DFT results

Compound, Symmetry, Method, Splitting between the top valence band and the next same-spin band [eV]
CoNa2TeO6, "Cc, monoclinic", r2SCAN+U, 0.01
rubidium ruthenium oxide Rb4RuO4, "C2/m, monoclinic", r2SCAN, 0.00
CuSeO3, P-1, r2SCAN, 0.02
manganese gallium protactinium oxide MnGaPaO5, "C2/c, monoclinic", r2SCAN+U, 0.11
NiCr3P4O16, "Pm, monoclinic", r2SCAN+U, 0.00
Tl2BiFeO6, C2/c, r2SCAN+U, 0.00
RhKTeO6, "P312, trigonal", r2SCAN, 0.35
SrFeOSe, Pnma, r2SCAN, 0.00